First-principles data

Crystal, Symmetry, Theory, Result
Al1 Ca2 Ni2, "C2/c, #15", DFT (r2SCAN), "ħω_p (intraband, unscreened) 2.67 eV; minimum Drude plasma frequency over polarization directions 1.92 eV; position of the lowest plasmon resonance 11.86 eV; LSPR quality factor −ε′/ε″ (λ = 633 nm) 0.48; percentage of solar radiation absorbed by an opaque slab 38 %; visible transmittance T_vis at a film thickness of 10 nm 30 %"
P1 Rh6 Zn5, "Immm, #71", DFT (r2SCAN), Rh 4d orbital occupancy per atom 8.6; centroid of the occupied Rh 4d PDOS (E_F = 0) -2.48 eV; Zn 3d orbital occupancy per atom 10; centroid of the occupied Zn 3d PDOS (E_F = 0) -7.09 eV; P 3p orbital occupancy per atom 3.4; centroid of the occupied P 3p PDOS (E_F = 0) -5.61 eV